DFT results

At the r2SCAN level, hexagonal close-packed Ru(10-11) with one Cl adsorbate per cell (cut leaving the top layer 0.34 Å over the layer below, lateral cell area 105 Å²) shows a mean Ru-Cl bond length between added atoms and the substrate of 2.45 Å.